Computed values

ordered Hf0.5Zr0.5Ge0.5Si0.5O4 [I-4], under biaxial strain of +0.8% in the (001) plane by DFT-PBE => electron effective mass m* 1.67 m₀
Al5Ni3 [P4/mmm], under biaxial strain of +2% in the (001) plane by DFT-PBEsol (remark: doubtful: the k-mesh, or the interpolation on it, may be too coarse) => density of states N(E) averaged over approximately EF ± 0.2 eV 0.286 states/eV per atom
Li3Cd [Fm-3m], +1.5% uniaxial strain along [111] by SCAN => calculated band gap 0.00 eV
Ru4Mo3Ti [Cmmm], constrained to the TiNb3Ru4 lattice by DFT-PBE => mean nearest-neighbor separation 2.647 angstrom, average of the 14 shortest interatomic distances from the Mo site 2.928 angstrom